DFT results

Formula & Case & Theory & Remark & Thermodynamically stable charge state for all Fermi levels in the gap of amorphous InGa$_{3}$Zn$_{2}$O$_{8}$ [e] \\
\hline
Si on Ga's site near the interface of amorphous Al2O3 on amorphous InGa3Zn2O8 & 0.3 Å into the amorphous InGa3Zn2O8 from interface 1, at a site bonded to 4 O & r²SCAN & one site in one model; shallow levels aren't counted & 1 \\